Simulation summary

[DFT-r2SCAN] PtNi₃(001) surface (C2/m, No. 12), thickness t = 8.5 Å: magnetic moment = 0.75 μ_B/atom
[DFT-PBE] AgAl3 (C2/m), (001) surface, 9.9 Å film: E_vac − E_F = 4.11 eV
[PW91] FeB-type titanium monosilicide(100) surface, thickness t = 6.5 Å: E_vac − E_F = 2.68 eV
[PET-OMAD-S (machine-learned potential)] lanthanum (I4/mmm, No. 139), substitutional yttrium (YLa), 1 out of 36 (remark: doubtful: it relaxed to a cell whose proportions differ from the given one's by over 8%): energy of substitution = -0.77 eV